ZrGe2O6 (P-31m), element: O
functional: r²SCAN
mean screening shift of O 1s: 1.79 eV